Computed values

1. Ti<sub>4</sub>WIn<sub>3</sub> [P4/mmm]: MACE-MPA-0 (machine-learned potential) (remark: without LO-TO splitting) highest Γ-point phonon frequency 271 1/cm
2. Cu5AgSe [P4/mmm]: SevenNet-0 (machine-learned potential) (remark: without LO-TO splitting) highest Γ-point phonon frequency 199 1/cm
3. ordered GeS<sub>0.5</sub>Te<sub>0.5</sub> [R3m], (0001) biaxial strain, ε = +0.75%: optB88-vdW (remark: without LO-TO splitting) highest Γ-point phonon frequency 215 1/cm
4. Ca<sub>3</sub>GeSe<sub>4</sub> [P4/mmm]: MACE-MPA-0 (machine-learned potential) (remark: without LO-TO splitting) highest Γ-point phonon frequency 196 1/cm